crystal, symmetry, functional, extinction coefficient k of the film at 365 nm, "n (film, λ = 365 nm)"
orthorhombic Hf3CoRh2Bi3, #44, "r2SCAN with the gap of HSE06, with independent particles", 2.69, 4.14
tetragonal Ti5Re8Cu, #123, "r2SCAN, with independent particles", 3.51, 4.04
Li2In2AlGe2As, Imm2, "r2SCAN with the gap of HSE06, with independent particles", 2.46, 4.07
rhombohedral moly disulfide, -, "r2SCAN with the gap of HSE06, with independent particles", 2.31, 4.01